AgIn2F7 (R-3m), -0.75% uniaxial strain along [0001] | r2SCAN meta-GGA | total energy per atom referenced to zero strain: 0.369 meV/atom | longitudinal stress in uniaxial tension (+) or compression (−): -0.825 GPa
V4N (Pm-3m, #221), +1% biaxial (110) strain at constant perpendicular cell length | MACE-MPA-0 (machine-learned potential) | total energy per atom referenced to zero strain: 3.128 meV/atom | mean in-plane stress (negative in compression): 4.027 GPa
MgLa2SiO6 (R-3, #148), biaxial ε∥ = -3.6%, (0001) plane | r2SCAN meta-GGA | total energy per atom referenced to zero strain: 38.11 meV/atom | mean in-plane stress (negative in compression): -15.99 GPa
Zr2AgNi3In2 (P-4m2, #115), -1.5% uniaxial strain parallel to [001] | PET-OMat-S (machine-learned potential) | total energy per atom referenced to zero strain: 0.600 meV/atom | longitudinal stress in uniaxial tension (+) or compression (−): -0.806 GPa
Mo16AgAu (C2/m, #12), +1.6% uniaxial strain parallel to [100] | EAM (force field) | total energy per atom referenced to zero strain: 3.441 meV/atom | longitudinal stress in uniaxial tension (+) or compression (−): 4.308 GPa
PdPtCu2O4 (P2/m, #10), -2% uniaxial strain parallel to [001] | GGA-PBEsol (remark: doubtful) | total energy per atom referenced to zero strain: 4.210 meV/atom
ordered LaCuAl0.5Ga2.5 (Amm2, #38), ε = +2.4% along [001], all other strain components zero | PET-OMat-S (machine-learned potential) | total energy per atom referenced to zero strain: 3.796 meV/atom | longitudinal stress in uniaxial tension (+) or compression (−): 2.542 GPa
Y3Sc3Al2N8 (R3m, #160), -1.5% uniaxial strain parallel to [1-100] | GGA-PBEsol | total energy per atom referenced to zero strain: 2.464 meV/atom | longitudinal stress in uniaxial tension (+) or compression (−): -4.596 GPa
θ-Al2Cu (I4/mcm), -2.4% biaxial strain in the (100) plane | r2SCAN meta-GGA (remark: doubtful) | total energy per atom referenced to zero strain: 12.22 meV/atom
Sr2CuWO6 (I4/m, #87), biaxial ε∥ = +1.5%, (100) plane | CHGNet 0.3.0 (machine-learned potential) | total energy per atom referenced to zero strain: 2.809 meV/atom | mean in-plane stress (negative in compression): 2.274 GPa
Cs2KRbMg2Cd2Sb4 (Fmm2), +2.4% uniaxial strain along [100], other dimensions held | GGA-PBEsol | total energy per atom referenced to zero strain: 2.914 meV/atom | longitudinal stress in uniaxial tension (+) or compression (−): 1.109 GPa
fct CoPt, biaxial ε∥ = -1.5%, (001) plane | GGA-PBEsol (remark: doubtful) | total energy per atom referenced to zero strain: 7.488 meV/atom
BaAl4O7 (C2/c, #15), +1.2% uniaxial strain parallel to [001] | GGA-PBEsol | total energy per atom referenced to zero strain: 0.899 meV/atom | longitudinal stress in uniaxial tension (+) or compression (−): 1.909 GPa
ReSTe (F-43m), +1% biaxial strain in the (111) plane | r2SCAN meta-GGA | total energy per atom referenced to zero strain: 2.227 meV/atom | mean in-plane stress (negative in compression): 1.621 GPa
ScGe2SbTe5 (P3m1, #156), biaxial ε∥ = +2%, (0001) plane | r2SCAN+rVV10 | total energy per atom referenced to zero strain: 6.232 meV/atom | mean in-plane stress (negative in compression): 1.705 GPa
inverse perovskite Sr3GeO (Pnma, #62), +2.4% uniaxial strain parallel to [010] | r2SCAN meta-GGA | total energy per atom referenced to zero strain: 3.795 meV/atom | longitudinal stress in uniaxial tension (+) or compression (−): 1.963 GPa
TcCuF6 (R-3, #148), biaxial ε∥ = +0.75%, (0001) plane | SevenNet-0 (machine-learned potential) | total energy per atom referenced to zero strain: 0.088 meV/atom | mean in-plane stress (negative in compression): 0.133 GPa
UNi4Zn (F-43m, #216), +2.4% biaxial (001) strain at constant perpendicular cell length | SevenNet-l3i5 (machine-learned potential) | total energy per atom referenced to zero strain: 19.05 meV/atom | mean in-plane stress (negative in compression): 8.851 GPa
tetradymite-type Bi2Te2Se, -1.5% uniaxial strain parallel to [1-100] | r2SCAN+D3(BJ) | total energy per atom referenced to zero strain: 1.354 meV/atom | longitudinal stress in uniaxial tension (+) or compression (−): -0.861 GPa
ScAgHfS4 (Imma, #74), -1% uniaxial strain parallel to [010] | PET-OMAD-S (machine-learned potential) | total energy per atom referenced to zero strain: 0.397 meV/atom | longitudinal stress in uniaxial tension (+) or compression (−): -0.601 GPa
cubic CaSiO3 perovskite (Pm-3m, #221), -2.25% biaxial (001) strain at constant perpendicular cell length | SevenNet-0 (machine-learned potential) | total energy per atom referenced to zero strain: 12.38 meV/atom | mean in-plane stress (negative in compression): -9.727 GPa
La4PdO7 (C2/m, #12), -1% uniaxial strain parallel to [001] | r2SCAN meta-GGA | total energy per atom referenced to zero strain: 0.664 meV/atom | longitudinal stress in uniaxial tension (+) or compression (−): -1.204 GPa
W2Ru3Ni (Cm, #8), biaxial ε∥ = +2.4%, (100) plane | PET-MAD-S 1.6 (machine-learned potential) | total energy per atom referenced to zero strain: 18.68 meV/atom | mean in-plane stress (negative in compression): 9.016 GPa
ZrPt4Au4 (I4/mmm, #139), [100]–[001] shear strain: +1.5% | EAM (force field) | total energy per atom referenced to zero strain: 0.390 meV/atom | shear component of the stress tensor: 0.497 GPa